Simulation summary

HSE gives S_Se (site 1 of 8) in a sheet of ordered Hf0.6Ti0.4Se1.6Te0.4 (on 1 of 16 sublattice sites) (remark: doubtful: it includes the strain energy of another functional's geometry) a substitution energy of -0.2 eV.

PET-OMAD-S (machine-learned potential) gives Ta_Zr in Zr2TiSn (P4/mmm, no. 123) (on 1 of 16 sublattice sites) a substitution energy of 0.6 eV.